Computed values

With PBEsol, we obtain for Sn4CdHgSe2Te4 [C2] a mean interatomic distance between mercury and its 6 nearest neighbouring atoms of 3.060 Å and a mean interatomic distance between cadmium and its 6 nearest neighbouring atoms of 2.979 Å.